Computed values

The (116) face of ZrFe2Si2 (space group No. 139) (no spin) was studied in r2SCAN, where its surface energy per unit area equals 2.2 J/m^2.
Within r2SCAN, BaHgO2 (space group No. 166) is found to have a formation energy of -1.8 eV/atom.
Pd6Hg2B (space group No. 225) was studied in r2SCAN, where its modulus of rigidity equals 39 GPa and its Young's modulus E equals 108 GPa.
An isolated Li solute atom in Ti8N5 (space group No. 115) was studied in r2SCAN, where its E_sol(Li) equals 0.70 eV, its E_sol(Li) at the solubility limit equals 0.70 eV and its ΔV_rel(Li) equals -0.9 Å³.